| compound | symmetry | theory | average imaginary part of the interband relative permittivity (800–2500 nm) |
|---|---|---|---|
| Hf₂Rh₅GaB₂ | P4/mbm | r²SCAN | 22 |